DFT results

| compound | symmetry | system | method | remark | result |
|---|---|---|---|---|---|
| 3C-SiC | F-43m | C_Si-B_Si complex, 3C polytype, charge 0, spin 1/2, about Cs symmetry, nucleus: Si with 4 C at 1.88 to 1.92 Å, 4.32 Å from the atom with the most spin | HSE06 | - | Voronoi atomic spin population ρ 0.010 electrons; atomic s spin population ρs (PAW sphere) 0.001 electrons; Np↑ − Np↓ in the atom's PAW sphere 0.005 electrons; atomic d spin population ρd (PAW sphere) 0.001 electrons |
| monoclinic ZrO2 | P21/c | Tc_Zr center, charge -1, spin 1, about C1 symmetry, nucleus: Zr with 7 O at 2.06 to 2.28 Å, 3.34 Å from the atom with the most spin | r2SCAN on HSE06 geometries | - | Voronoi atomic spin population ρ 0.005 electrons |
| m-HfO2 | - | Li_i-N_O complex, charge -1, spin 1/2, on the O site with 4 Hf at a mean 2.20 Å, about C1 symmetry, nucleus: Hf with 7 O at 2.11 to 2.26 Å and 1 Li at 2.80 Å, with the most spin | DD-PBE0 on HSE06 geometries | this charge is never the stable one | Voronoi atomic spin population ρ 0.226 electrons |
| zinc-blende SiGe | F-43m | Hg_Si center, an ordered alloy, charge 0, spin 1, about C3v symmetry, nucleus: Si with 4 Ge at 2.37 to 2.40 Å, 4.78 Å from the atom with the most spin, mean of 3 alike | HSE06 | the ground state is unsure | Voronoi atomic spin population ρ 0.015 electrons; atomic s spin population ρs (PAW sphere) 0.001 electrons; Np↑ − Np↓ in the atom's PAW sphere 0.008 electrons |
| ZrHfO4 | Pc | W_Hf-Sr_Hf complex, polar orthorhombic phase, Hf and Zr in alternate (001) planes, charge +1, spin 1/2, about C1 symmetry, nucleus: Hf with 7 O at 2.03 to 2.27 Å, 2.08 Å from the atom with the most spin | DD-PBE0 on HSE06 geometries | this charge is never the stable one | Voronoi atomic spin population ρ -0.013 electrons |
| rutile TiO2 | P42/mnm | Ni_Ti center, charge +1, spin 1/2, about C1 symmetry, nucleus: Ti with 6 O at 1.82 to 2.24 Å, 2.24 Å from the atom with the most spin | HSE06 | this charge is never the stable one; the ground state is unsure | Voronoi atomic spin population ρ -0.014 electrons; atomic s spin population ρs (PAW sphere) -0.001 electrons; Np↑ − Np↓ in the atom's PAW sphere -0.002 electrons; atomic d spin population ρd (PAW sphere) -0.013 electrons |
| hexagonal La2O3 | P-3m1 | F on O's site next to a vacancy of O, charge -2, spin 3/2, on the O site with 6 La at a mean 2.73 Å and the O site with 4 La at a mean 2.39 Å, about Cs symmetry, nucleus: La with 6 O at 2.31 to 2.73 Å and 1 F at 2.96 Å, 3.83 Å from the atom with the most spin | HSE06 | the ground state is unsure | Voronoi atomic spin population ρ 0.165 electrons; atomic s spin population ρs (PAW sphere) 0.005 electrons; Np↑ − Np↓ in the atom's PAW sphere 0.011 electrons; atomic d spin population ρd (PAW sphere) 0.042 electrons; f-orbital spin population in the atom's PAW sphere 0.016 electrons |
| α-Al2O3 | R-3c | C on O's site next to Ge on Al's site, charge +1, spin 1, about C1 symmetry, nucleus: Al with 5 O at 1.79 to 1.99 Å and 1 C at 2.19 Å, 2.19 Å from the atom with the most spin | HSE06 | - | Voronoi atomic spin population ρ 0.064 electrons; atomic s spin population ρs (PAW sphere) 0.005 electrons; Np↑ − Np↓ in the atom's PAW sphere 0.018 electrons; atomic d spin population ρd (PAW sphere) 0.015 electrons |
| α-quartz SiO2 | P3221 | C on O's site next to interstitial K, charge 0, spin 1/2, about C1 symmetry, nucleus: Si with 3 O at 1.60 to 1.64 Å and 1 C at 1.84 Å, 1.84 Å from the atom with the most spin | DD-PBE0 on HSE06 geometries | - | Voronoi atomic spin population ρ 0.011 electrons |
| diamond cubic Si | Fd-3m | Sn_Si-Se_Si complex, charge +1, spin 1/2, about C3v symmetry, nucleus: Si with 4 Si at 2.35 to 2.36 Å, 3.7 Å from the atom with the most spin, mean of 6 alike | PBEsol on HSE06 geometries | probably depends on the cell's size | Voronoi atomic spin population ρ 0.012 electrons |
| β-Si3N4 | P63/m | Se_N center, charge -2, spin 1/2, on the N site with 3 Si at a mean 1.74 Å, about C1 symmetry, nucleus: Si with 4 N at 1.71 to 1.74 Å, 3.02 Å from the atom with the most spin | PBEsol on HSE06 geometries | this charge is never the stable one | Voronoi atomic spin population ρ 0.018 electrons |
| zircon-type HfSiO4 | - | Y_Hf center, charge 0, spin 1/2, about C1 symmetry, nucleus: Hf with 8 O at 2.04 to 2.29 Å, 2.11 Å from the atom with the most spin | r2SCAN on HSE06 geometries | the defect's images may have set the spin's place | Voronoi atomic spin population ρ -0.011 electrons |
| zinc-blende GaP | F-43m | Sn on P's site, charge +1, spin 1, about C3v symmetry, nucleus: Ga with 3 P at 2.32 to 2.34 Å and 1 Sn at 2.64 Å, 2.64 Å from the atom with the most spin, mean of 3 alike | PBEsol on HSE06 geometries | the ground state is unsure | Voronoi atomic spin population ρ 0.116 electrons |
| hexagonal GaN | - | F_i-Mn_Ga complex, charge +2, spin 1/2, about Cs symmetry, nucleus: Mn with 4 N at 1.56 to 1.90 Å, part of the defect and with the most spin | HSE06 | may be spin-contaminated | Voronoi atomic spin population ρ 1.722 electrons; atomic s spin population ρs (PAW sphere) 0.016 electrons; Np↑ − Np↓ in the atom's PAW sphere 0.007 electrons; atomic d spin population ρd (PAW sphere) 1.666 electrons |